DFT results

## a-In-Zn-O (cation ratio In:Zn = 2:1), 96 O atoms, defect-free quenched configuration #6
HSE06 on r2SCAN geometries results
remark: such values missed their lab check; a learned potential made the glass
avg. ¹⁷O QCC magnitude (C_Q, all sites): 3.11 MHz
average magnitude of C_Q(¹⁷O) for the 20 O atoms bonded to 3 metals: 4.76 MHz
average magnitude of C_Q(¹⁷O) for the 75 O atoms bonded to 4 metals: 2.69 MHz

## Ni (Fm-3m), isolated [100] nanowire with a diameter of 1 nm, made, 26 atoms in one repeat length
RPBE on rescaled PBEsol geometries results
remark: this method missed its lab check on elements' work functions
work function: 4.31 eV

## gas-phase proton-transfer reaction WF6 + HBr → WBrF5 + HF
ωB97X-D3(BJ) results
entropy of reaction at 298 K and 1 bar: 11.4 J/(mol K)
ΔZPE of reaction: 4.2 kJ mol⁻¹

## ZnO, complex formed by Cu on the Zn site and Si on the Zn site (CuZn–SiZn), charge +2, C1 symmetry, local vibrational mode: the 3rd highest of 4, mainly a stretch of O-Si
HSE06 at r2SCAN's lattice results
remark: its lab check passed, but had no case like this
harmonic vibrational frequency: 826 1/cm

## product complex of the gas-phase ligand exchange MoH2(EtCp)2 + SiH2Cl2 → MoH(EtCp)2Cl + SiH3Cl, singlet state
ωB97X-D3(BJ) results
silicon–hydrogen distance for the bond that the reaction forms: 1.47 angstrom
silicon-hydrogen bond order from Mayer analysis for the bond that the reaction forms: 0.93

## aqueous conversion of [Hf(C4H2O4)(OH)2(H2O)5] (dodecahedral, singlet, ligand bound by 1 carboxyl O) to [Hf(C4H2O4)(OH)2(H2O)3] (capped trigonal prismatic, singlet, ligand bound by 2 carboxyl O), balanced by liquid water; ligand, in any protonation state: maleate
LC-ωPBE-D3(BJ)/SMD//B3LYP-D4 with no outer waters results
remark: not checked against measurements
standard Gibbs energy change at 25 °C: -25.1 kJ mol⁻¹

## α-Al2O3, complex formed by F on the O site and a missing O atom (FO–VO), total magnetization (μB): 0 for q = +3, 1 for q = +2, metastable minimum for q = +3
HISS results
remark: the pair isn't bound at some charges; such values missed their lab check
vertical emission energy for radiative electron capture at charge state +3: 4.03 eV
vertical photoionization energy for electron emission from charge state +2: 7.37 eV
vertical transition energy for radiative hole capture, initial charge state +2: 2.08 eV
vertical excitation energy from the VBM to the defect level, initial charge state +3: 5.42 eV

## amorphous In-Ga-Zn-O (In:Ga:Zn = 3:1:2), In atom (with a share of the trapped electrons; neighbours O at 2.12, 2.23, 2.33, 2.47 and 2.53 Å; nearest metal In at 3.02 Å; 4.18 Å from the defect) at interstitial H (charge -1; as a hydroxyl; nearest metals Zn at 2.4 Å, Zn at 2.5 Å, Ga at 2.9 Å, Ga at 3.2 Å and In at 3.3 Å)
LAK on r2SCAN geometries results
remark: such values missed their lab check, which had only other elements; a learned potential made the glass; it may ionize in a larger cell; metals trap two of the electrons, and in HSE06 such forms are almost never as stable as charge +1; includes a lasting rearrangement of the glass
¹¹⁵In quadrupole coupling C_Q (eQV_zz/h): -370 MHz
EFG asymmetry parameter η: 0.46